Computed values

Compound	Symmetry	Case	Functional	Largest atomic spin magnetic moment [μB]	ΔE vs. the state converged from a ferromagnetic initial guess [meV per V atom]
vanadium disulfide (VS2)	Pa-3	up-up-down-down antiferromagnetic order	LDA+U	2.185	101.0